First-principles data

| crystal | system | method | remark | ⁷¹Ga quadrupolar coupling constant C_Q [MHz] |
|---|---|---|---|---|
| low-density amorphous InGaZnO4 (5.53 g/cm³) | Ga atom (bonded to 4 O; to 5 O without the defect; 3.08 Å from the defect) at an O vacancy holding one H (charge -1; as H on metal; the missing O was bonded to 2 In and 1 Ga; nearest metals In at 1.4 Å, In at 2.1 Å, Ga at 2.7 Å, Ga at 3.2 Å and Zn at 3.2 Å) | HSE06 on r2SCAN geometries | such values missed their lab check; a learned potential made the glass; it may ionize in a larger cell; metals trap two of the electrons, and in HSE06 such forms are almost never as stable as charge +1 | 14.1 |